With WC, we obtain for Pd5Ni (101) (P4/mmm) (film 5.3 angstroms in thickness) a density of states within about 0.2 eV of the Fermi level of 2.064 states/eV per atom, a spin polarisation near the Fermi level of -38.56 % and a largest spin moment on one atom of 0.963 μB.
Calculations on the point defect Fe_Ag in silver aluminum sulfide (AgAlS2) (P3m1) (1/9 substitution) with DFT-LDA (remark: doubtful: it includes the strain energy of another functional's geometry) yield a substitution energy of 1.67 eV.
Calculations on Ti4MnRh3 (110) (P4/mmm) (film 10.5 angstroms in thickness) with HSE06 hybrid DFT yield a computed band gap of 0.00 eV.
Calculations on the (010) surface of ScRhGe (Pnma) (8.2 Å film) with DFT (PBEsol) yield a surface energy of 1.94 J/m2.
With MACE-MPA-0+D3(BJ) (machine-learned potential), we obtain for La2FeAlO6 (I4/m) (remark: not the ground state; without LO-TO splitting) a highest zone-center phonon of 565 cm-1.
With r²SCAN+rVV10+SOC, we obtain for the point defect V_In^{×} in Rh2ZnIn2 (P4/mbm) (simulation box of 30 atoms) a density of states within about 0.4 eV of the Fermi level of 0.332 states/eV per atom.
With PET-OMAD-S (machine-learned potential), we obtain for Ag4Pd2InSb (Immm) a highest zone-centre vibration of the computed cell of 162.4 cm⁻¹.
Calculations on the point defect H_i^{×} in Ta2NbWS8 (P-6m2) (simulation box of 36 atoms) with HISS yield a density of states within about 0.4 eV of the Fermi level of 0.356 states/eV per atom.